Relaxed structures from a DFT study of Ti on Co's site at the prismatic ⟨a⟩ edge dislocation in Co (P63/mmc)

They can include metastable forms and reference structures, such as a clean host or a free molecule. Learned potentials proposed many of the starting structures, and made any amorphous part.

The defect in the dipole's cell (Co647Ti, net moment 1068.8 μB), relaxed in RPBE with the first 416 atoms held:
648
Lattice="34.2018 0 0 1.196 26.1624 0 0 0 8.156" pbc="T T T"
Co 30.947 1.248 0.001
Co 15.282 1.448 0.001
Co 33.582 1.363 0.001
Co 2.027 1.491 0.001
Co 4.681 1.609 0.001
Co 12.645 1.569 0.001
Co 7.336 1.68 0.001
Co 10.004 1.654 0.001
Co 29.584 3.343 0.001
Co 19.279 3.416 0.001
Co 32.184 3.433 0.001
Co 0.604 3.548 0.001
Co 16.681 3.523 0.001
Co 14.055 3.643 0.001
Co 3.256 3.677 0.001
Co 5.948 3.788 0.001
Co 8.689 3.794 0.001
Co 11.393 3.764 0.001
Co 20.625 5.539 0.001
Co 23.17 5.476 0.001
Co 25.712 5.454 0
Co 28.258 5.478 0
Co 30.814 5.542 0
Co 18.069 5.632 0.001
Co 33.387 5.639 0
Co 15.489 5.74 0.001
Co 1.791 5.756 0
Co 4.462 5.893 0
Co 12.86 5.859 0.001
Co 7.307 5.96 0.001
Co 10.089 5.976 0.001
Co 24.451 7.643 0
Co 26.961 7.641 0
Co 21.945 7.691 0.001
Co 29.471 7.686 0
Co 19.448 7.778 0.001
Co 31.973 7.774 0
Co 16.964 7.889 0.001
Co 34.456 7.896 0.001
Co 14.511 8.026 0.001
Co 2.693 8.055 0.001
Co 12.108 8.194 0.001
Co 5.075 8.252 0.001
Co 7.418 8.374 0.002
Co 9.756 8.363 0.001
Co 25.699 9.824 0
Co 28.177 9.848 0
Co 20.755 9.941 0.001
Co 23.222 9.857 0
Co 30.647 9.928 0
Co 33.101 10.05 0.001
Co 18.301 10.056 0.001
Co 1.332 10.203 0.001
Co 15.864 10.191 0.001
Co 13.442 10.341 0.001
Co 3.75 10.373 0.001
Co 6.172 10.517 0.001
Co 11.025 10.488 0.001
Co 8.597 10.565 0.001
Co 31.811 12.207 0.001
Co 17.148 12.363 0.001
Co 34.24 12.359 0.001
Co 2.466 12.515 0.001
Co 14.72 12.501 0.001
Co 4.905 12.645 0.001
Co 12.286 12.629 0.001
Co 7.365 12.718 0.001
Co 9.833 12.71 0.001
Co 32.974 14.515 0.001
Co 1.202 14.665 0.001
Co 3.648 14.791 0.001
Co 13.531 14.785 0.001
Co 6.114 14.875 0.001
Co 8.594 14.902 0.001
Co 11.071 14.87 0.001
Co 34.119 16.813 0.001
Co 2.369 16.935 0.001
Co 14.794 16.94 0.001
Co 4.845 17.024 0.001
Co 12.322 17.026 0.001
Co 7.337 17.072 0.001
Co 9.833 17.072 0.001
Co 1.031 19.062 0.001
Co 3.535 19.158 0.001
Co 6.054 19.223 0.001
Co 8.577 19.248 0.001
Co 11.097 19.229 0.001
Co 13.61 19.169 0.001
Co 2.163 21.256 0.001
Co 4.732 21.344 0.001
Co 7.291 21.399 0.001
Co 9.845 21.406 0.001
Co 12.396 21.365 0.001
Co 34.966 23.315 0.001
Co 3.377 23.429 0.001
Co 5.975 23.517 0.001
Co 11.141 23.542 0.001
Co 13.726 23.47 0.001
Co 8.561 23.56 0.001
Co 33.546 25.354 0.001
Co 1.986 25.481 0.001
Co 15.089 25.548 0.001
Co 4.62 25.599 0.001
Co 12.473 25.646 0.001
Co 7.243 25.683 0.001
Co 9.857 25.705 0.001
Co 32.291 0.679 2.04
Co 0.731 0.806 2.04
Co 3.376 0.924 2.04
Co 13.939 0.867 2.04
Co 6.025 1.021 2.04
Co 8.662 1.047 2.04
Co 11.309 0.97 2.04
Co 30.901 2.732 2.04
Co 17.96 2.802 2.04
Co 33.513 2.845 2.04
Co 15.352 2.922 2.04
Co 1.942 2.969 2.04
Co 12.724 3.042 2.04
Co 4.597 3.087 2.04
Co 10.064 3.137 2.04
Co 7.308 3.195 2.04
Co 21.884 4.802 2.04
Co 24.435 4.759 2.039
Co 26.988 4.764 2.04
Co 29.547 4.817 2.04
Co 19.329 4.884 2.04
Co 32.116 4.905 2.04
Co 0.498 5.011 2.04
Co 16.766 4.986 2.04
Co 3.113 5.12 2.04
Co 14.178 5.092 2.04
Co 5.794 5.2 2.04
Co 8.76 5.176 2.04
Co 11.54 5.184 2.04
Co 23.183 6.936 2.039
Co 25.704 6.915 2.039
Co 28.227 6.94 2.039
Co 20.671 6.998 2.04
Co 30.746 7.003 2.039
Co 18.172 7.089 2.04
Co 33.251 7.098 2.04
Co 1.523 7.213 2.04
Co 15.695 7.195 2.04
Co 3.937 7.349 2.04
Co 13.263 7.314 2.04
Co 10.896 7.438 2.04
Co 6.281 7.463 2.041
Co 8.582 7.479 2.041
Co 21.96 9.141 2.04
Co 24.448 9.093 2.039
Co 26.944 9.091 2.039
Co 29.437 9.137 2.039
Co 19.489 9.227 2.04
Co 31.914 9.225 2.04
Co 17.037 9.339 2.04
Co 34.367 9.346 2.04
Co 2.593 9.495 2.04
Co 14.605 9.47 2.04
Co 12.192 9.616 2.04
Co 5.001 9.655 2.04
Co 9.791 9.741 2.04
Co 7.399 9.761 2.041
Co 30.635 11.369 2.039
Co 18.31 11.501 2.04
Co 33.081 11.494 2.04
Co 1.31 11.644 2.04
Co 15.879 11.634 2.04
Co 3.734 11.798 2.04
Co 13.454 11.774 2.04
Co 6.161 11.919 2.04
Co 11.028 11.897 2.04
Co 8.596 11.958 2.04
Co 34.246 13.8 2.04
Co 14.705 13.942 2.04
Co 2.472 13.952 2.04
Co 4.911 14.076 2.04
Co 7.362 14.142 2.04
Co 9.819 14.136 2.04
Co 12.267 14.062 2.04
Co 1.183 16.109 2.04
Co 3.635 16.233 2.04
Co 13.528 16.227 2.04
Co 6.105 16.314 2.04
Co 8.584 16.34 2.04
Co 11.061 16.309 2.04
Co 2.308 18.386 2.04
Co 4.811 18.475 2.04
Co 7.321 18.523 2.04
Co 9.83 18.522 2.04
Co 12.336 18.475 2.04
Co 35.093 20.521 2.04
Co 3.465 20.619 2.04
Co 13.654 20.628 2.04
Co 6.022 20.685 2.04
Co 8.568 20.71 2.04
Co 11.11 20.689 2.04
Co 2.094 22.727 2.04
Co 4.695 22.818 2.04
Co 12.416 22.836 2.04
Co 7.276 22.873 2.04
Co 9.846 22.879 2.04
Co 34.897 24.797 2.04
Co 3.33 24.912 2.04
Co 5.953 25.005 2.04
Co 8.555 25.049 2.04
Co 11.148 25.03 2.04
Co 13.756 24.95 2.04
Co 30.947 1.248 4.079
Co 15.282 1.448 4.079
Co 33.582 1.363 4.079
Co 2.027 1.491 4.079
Co 4.681 1.609 4.079
Co 12.645 1.569 4.079
Co 7.336 1.68 4.079
Co 10.004 1.654 4.079
Co 29.584 3.343 4.079
Co 19.279 3.416 4.079
Co 32.184 3.433 4.079
Co 0.604 3.548 4.078
Co 16.681 3.523 4.079
Co 14.055 3.643 4.079
Co 3.256 3.677 4.079
Co 5.948 3.788 4.079
Co 8.689 3.794 4.079
Co 11.393 3.764 4.079
Co 20.625 5.539 4.079
Co 23.17 5.476 4.079
Co 25.712 5.454 4.078
Co 28.258 5.478 4.078
Co 30.814 5.542 4.078
Co 18.069 5.632 4.079
Co 33.387 5.639 4.078
Co 15.489 5.74 4.079
Co 1.791 5.756 4.078
Co 4.462 5.893 4.078
Co 12.86 5.859 4.079
Co 7.307 5.96 4.079
Co 10.089 5.976 4.079
Co 24.451 7.643 4.078
Co 26.961 7.641 4.078
Co 21.945 7.691 4.079
Co 29.471 7.686 4.078
Co 19.448 7.778 4.079
Co 31.973 7.774 4.078
Co 16.964 7.889 4.079
Co 34.456 7.897 4.079
Co 14.511 8.026 4.079
Co 2.693 8.055 4.079
Co 12.108 8.194 4.079
Co 5.075 8.252 4.079
Co 7.418 8.374 4.08
Co 9.756 8.363 4.079
Co 25.699 9.824 4.078
Co 28.177 9.848 4.078
Co 20.755 9.941 4.079
Co 23.222 9.857 4.078
Co 30.647 9.928 4.078
Co 33.101 10.05 4.079
Co 18.301 10.056 4.079
Co 1.332 10.203 4.079
Co 15.864 10.191 4.079
Co 13.442 10.341 4.079
Co 3.75 10.373 4.079
Co 6.172 10.517 4.079
Co 11.025 10.488 4.079
Co 8.597 10.565 4.079
Co 31.811 12.207 4.079
Co 17.148 12.363 4.079
Co 34.24 12.359 4.079
Co 2.466 12.515 4.079
Co 14.72 12.501 4.079
Co 4.905 12.645 4.079
Co 12.286 12.629 4.079
Co 7.365 12.718 4.079
Co 9.833 12.71 4.079
Co 32.974 14.515 4.079
Co 1.202 14.665 4.079
Co 3.648 14.791 4.079
Co 13.531 14.785 4.079
Co 6.114 14.875 4.079
Co 8.594 14.902 4.079
Co 11.071 14.87 4.079
Co 34.119 16.813 4.079
Co 2.369 16.935 4.079
Co 14.794 16.94 4.079
Co 4.845 17.024 4.079
Co 12.322 17.026 4.079
Co 7.337 17.072 4.079
Co 9.833 17.072 4.079
Co 1.031 19.062 4.079
Co 3.535 19.158 4.079
Co 6.054 19.223 4.079
Co 8.577 19.248 4.079
Co 11.097 19.229 4.079
Co 13.61 19.169 4.079
Co 2.163 21.256 4.079
Co 4.732 21.344 4.079
Co 7.291 21.399 4.079
Co 9.845 21.406 4.079
Co 12.396 21.365 4.079
Co 34.966 23.315 4.079
Co 3.377 23.429 4.079
Co 5.975 23.517 4.079
Co 11.141 23.542 4.079
Co 13.726 23.47 4.079
Co 8.561 23.56 4.079
Co 33.546 25.354 4.079
Co 1.986 25.481 4.079
Co 15.089 25.548 4.079
Co 4.62 25.599 4.079
Co 12.473 25.646 4.079
Co 7.243 25.683 4.079
Co 9.857 25.705 4.079
Co 32.291 0.679 6.118
Co 0.731 0.806 6.118
Co 3.376 0.924 6.118
Co 13.939 0.867 6.118
Co 6.025 1.021 6.118
Co 8.662 1.047 6.118
Co 11.309 0.97 6.118
Co 30.901 2.732 6.118
Co 17.96 2.802 6.118
Co 33.513 2.845 6.118
Co 15.352 2.922 6.118
Co 1.942 2.969 6.118
Co 12.724 3.042 6.118
Co 4.597 3.087 6.118
Co 10.064 3.137 6.118
Co 7.308 3.195 6.118
Co 21.884 4.802 6.118
Co 24.435 4.759 6.117
Co 26.988 4.764 6.118
Co 29.547 4.817 6.118
Co 19.329 4.884 6.118
Co 32.116 4.905 6.118
Co 0.498 5.011 6.118
Co 16.766 4.986 6.118
Co 3.113 5.12 6.118
Co 14.178 5.092 6.118
Co 5.794 5.2 6.118
Co 8.76 5.176 6.118
Co 11.54 5.184 6.118
Co 23.183 6.936 6.117
Co 25.704 6.915 6.117
Co 28.227 6.94 6.117
Co 20.671 6.998 6.118
Co 30.746 7.003 6.117
Co 18.172 7.089 6.118
Co 33.251 7.098 6.118
Co 1.523 7.213 6.118
Co 15.695 7.195 6.118
Co 3.937 7.349 6.118
Co 13.263 7.314 6.118
Co 10.896 7.438 6.118
Co 6.281 7.463 6.119
Co 8.582 7.479 6.119
Co 21.96 9.141 6.118
Co 24.448 9.093 6.117
Co 26.944 9.091 6.117
Co 29.437 9.137 6.117
Co 19.489 9.227 6.118
Co 31.914 9.225 6.118
Co 17.037 9.339 6.118
Co 34.367 9.346 6.118
Co 2.593 9.495 6.118
Co 14.605 9.47 6.118
Co 12.192 9.616 6.118
Co 5.001 9.655 6.118
Co 9.791 9.741 6.118
Co 7.399 9.761 6.119
Co 30.635 11.369 6.117
Co 18.31 11.501 6.118
Co 33.081 11.494 6.118
Co 1.31 11.644 6.118
Co 15.879 11.634 6.118
Co 3.734 11.798 6.118
Co 13.454 11.774 6.118
Co 6.161 11.919 6.118
Co 11.028 11.897 6.118
Co 8.596 11.958 6.118
Co 34.246 13.8 6.118
Co 14.705 13.942 6.118
Co 2.472 13.952 6.118
Co 4.911 14.076 6.118
Co 7.362 14.142 6.118
Co 9.819 14.136 6.118
Co 12.267 14.062 6.118
Co 1.183 16.109 6.118
Co 3.635 16.233 6.118
Co 13.528 16.227 6.118
Co 6.105 16.314 6.118
Co 8.584 16.34 6.118
Co 11.061 16.309 6.118
Co 2.308 18.386 6.118
Co 4.811 18.475 6.118
Co 7.321 18.523 6.118
Co 9.83 18.522 6.118
Co 12.336 18.475 6.118
Co 35.093 20.521 6.118
Co 3.465 20.619 6.118
Co 13.654 20.628 6.118
Co 6.022 20.685 6.118
Co 8.568 20.71 6.118
Co 11.11 20.689 6.118
Co 2.094 22.727 6.118
Co 4.695 22.818 6.118
Co 12.416 22.836 6.118
Co 7.276 22.873 6.118
Co 9.846 22.879 6.118
Co 34.897 24.797 6.118
Co 3.33 24.912 6.118
Co 5.953 25.005 6.118
Co 8.555 25.049 6.118
Co 11.148 25.03 6.118
Co 13.756 24.95 6.118
Co 23.134 1.114 0
Co 25.717 1.107 0.001
Co 20.545 1.191 0.001
Co 28.337 1.177 0.002
Co 17.917 1.321 0.002
Co 21.863 3.323 0.001
Co 24.427 3.281 0.001
Co 26.996 3.291 0.001
Co 24.465 12.027 0
Co 26.922 12.024 0
Co 22.015 12.098 0
Co 29.372 12.091 0
Co 19.578 12.22 0.001
Co 25.684 14.207 0
Co 23.25 14.258 0.002
Co 28.118 14.256 -0.001
Co 20.824 14.384 0
Co 30.547 14.371 0
Co 18.4 14.528 0.001
Co 15.971 14.666 0.001
Co 24.473 16.413 0.001
Co 29.27 16.524 0.001
Co 19.663 16.69 0.002
Co 31.684 16.668 0.001
Co 17.238 16.827 0.001
Co 23.336 18.714 0.046
Co 25.64 18.679 0.018
Co 32.753 18.941 0.001
Co 18.564 18.972 0.001
Co 16.098 19.082 0.001
Co 22.653 20.942 0.024
Co 25.962 20.962 0.022
Co 28.597 20.973 0.003
Co 31.21 21.043 0.001
Co 20.07 21.071 0.001
Co 33.793 21.148 0.001
Co 17.499 21.186 0.001
Co 14.945 21.288 0.001
Co 27.101 23.045 0.004
Co 21.55 23.111 0.003
Co 29.74 23.107 0.002
Co 18.918 23.25 0.003
Co 32.355 23.201 0.001
Co 16.315 23.371 0.001
Co 23.019 25.124 0.001
Co 25.625 25.079 0.001
Co 28.302 25.183 0.002
Co 20.352 25.29 0.002
Co 30.926 25.259 0.001
Co 17.713 25.428 0.001
Co 24.422 0.437 2.04
Co 21.822 0.482 2.04
Co 27.046 0.495 2.04
Co 19.199 0.61 2.04
Co 29.664 0.574 2.04
Co 16.571 0.745 2.04
Co 23.136 2.609 2.04
Co 25.711 2.599 2.04
Co 20.557 2.682 2.04
Co 28.303 2.655 2.04
Co 23.212 11.293 2.039
Co 25.69 11.263 2.039
Co 28.169 11.29 2.039
Co 20.751 11.378 2.04
Co 26.914 13.45 2.039
Co 21.99 13.53 2.039
Co 24.445 13.451 2.039
Co 29.372 13.523 2.039
Co 19.555 13.658 2.04
Co 31.812 13.65 2.04
Co 17.13 13.802 2.04
Co 25.662 15.599 2.039
Co 23.238 15.669 2.039
Co 28.094 15.659 2.039
Co 20.819 15.81 2.04
Co 30.517 15.8 2.039
Co 18.402 15.97 2.04
Co 32.943 15.958 2.04
Co 15.973 16.109 2.04
Co 24.48 17.807 2.039
Co 26.822 17.777 2.039
Co 22.116 17.931 2.039
Co 29.172 17.939 2.039
Co 19.734 18.133 2.04
Co 31.57 18.109 2.04
Co 17.297 18.276 2.04
Co 34.023 18.26 2.04
Co 14.825 18.389 2.04
Co 27.178 20.143 2.039
Co 21.378 20.274 2.039
Co 24.303 20.258 2.039
Co 29.887 20.271 2.04
Co 18.771 20.425 2.04
Co 32.515 20.396 2.04
Co 16.201 20.537 2.04
Co 22.895 22.383 2.04
Co 25.702 22.358 2.04
Co 28.401 22.382 2.04
Co 20.217 22.518 2.04
Co 31.055 22.486 2.04
Co 17.592 22.647 2.04
Co 33.683 22.612 2.04
Co 14.998 22.755 2.04
Co 24.309 24.448 2.04
Co 26.986 24.501 2.04
Co 21.645 24.581 2.04
Co 29.627 24.568 2.04
Co 18.999 24.72 2.04
Co 32.26 24.675 2.04
Co 16.372 24.846 2.04
Co 23.335 18.713 4.032
Co 23.134 1.114 4.079
Co 25.717 1.107 4.079
Co 20.545 1.191 4.079
Co 28.337 1.178 4.078
Co 17.917 1.321 4.079
Co 21.863 3.323 4.079
Co 24.427 3.281 4.078
Co 26.996 3.291 4.079
Co 24.465 12.027 4.078
Co 26.922 12.024 4.078
Co 22.015 12.098 4.078
Co 29.372 12.091 4.078
Co 19.578 12.22 4.079
Co 25.684 14.207 4.078
Co 23.25 14.259 4.077
Co 28.118 14.256 4.079
Co 20.824 14.384 4.079
Co 30.547 14.371 4.079
Co 18.4 14.528 4.079
Co 15.971 14.666 4.079
Co 24.473 16.413 4.077
Co 26.867 16.417 4.082
Co 22.073 16.536 4.086
Co 29.27 16.524 4.078
Co 19.663 16.69 4.077
Co 31.684 16.668 4.079
Co 17.238 16.827 4.079
Co 25.639 18.679 4.06
Co 27.959 18.708 4.079
Co 20.981 18.835 4.085
Co 30.325 18.819 4.08
Co 32.753 18.941 4.079
Co 18.563 18.972 4.079
Co 16.098 19.082 4.079
Co 22.652 20.942 4.055
Co 25.964 20.962 4.057
Co 28.598 20.973 4.077
Co 31.21 21.043 4.079
Co 20.07 21.071 4.079
Co 33.793 21.148 4.079
Co 17.499 21.186 4.079
Co 14.945 21.288 4.079
Co 24.303 22.841 4.102
Co 27.101 23.045 4.076
Co 21.549 23.111 4.076
Co 29.74 23.107 4.078
Co 18.918 23.249 4.077
Co 32.356 23.201 4.079
Co 16.315 23.371 4.079
Co 23.019 25.124 4.079
Co 25.625 25.079 4.078
Co 28.303 25.183 4.078
Co 20.352 25.29 4.078
Co 30.926 25.259 4.078
Co 17.713 25.428 4.079
Co 24.423 0.441 6.118
Co 21.821 0.485 6.118
Co 27.05 0.501 6.118
Co 19.196 0.614 6.118
Co 29.665 0.576 6.118
Co 16.569 0.746 6.118
Co 23.136 2.61 6.118
Co 25.712 2.601 6.118
Co 20.557 2.684 6.118
Co 28.304 2.657 6.118
Co 23.212 11.294 6.117
Co 25.69 11.263 6.117
Co 28.169 11.291 6.117
Co 20.75 11.378 6.118
Co 21.989 13.53 6.117
Co 24.445 13.452 6.117
Co 26.914 13.451 6.117
Co 29.371 13.525 6.117
Co 19.555 13.66 6.118
Co 31.811 13.651 6.118
Co 17.13 13.802 6.118
Co 25.663 15.598 6.117
Co 23.235 15.661 6.117
Co 28.092 15.666 6.117
Co 20.819 15.818 6.117
Co 30.515 15.802 6.117
Co 18.403 15.971 6.118
Co 32.942 15.959 6.118
Co 15.973 16.109 6.118
Co 24.463 17.792 6.117
Co 26.797 17.806 6.117
Co 29.162 17.94 6.117
Co 22.137 17.968 6.117
Co 19.737 18.133 6.118
Co 31.566 18.109 6.118
Co 17.298 18.276 6.118
Co 34.022 18.26 6.118
Co 14.825 18.389 6.118
Co 27.221 20.167 6.118
Co 21.359 20.299 6.117
Ti 24.312 20.271 6.116
Co 29.892 20.274 6.118
Co 18.768 20.425 6.118
Co 32.518 20.396 6.118
Co 16.199 20.537 6.118
Co 22.852 22.413 6.118
Co 25.757 22.392 6.118
Co 28.416 22.394 6.118
Co 20.202 22.529 6.118
Co 31.057 22.488 6.118
Co 17.591 22.647 6.118
Co 33.684 22.612 6.118
Co 14.997 22.755 6.118
Co 24.31 24.457 6.117
Co 27.001 24.516 6.118
Co 21.634 24.593 6.118
Co 29.633 24.573 6.118
Co 18.994 24.723 6.118
Co 32.262 24.676 6.118
Co 16.37 24.847 6.118
Co 22.073 16.536 8.149
Co 20.981 18.835 8.15
Co 24.303 22.842 8.133
Co 26.867 16.417 8.152
Co 27.959 18.708 8.155
Co 30.325 18.819 8.155
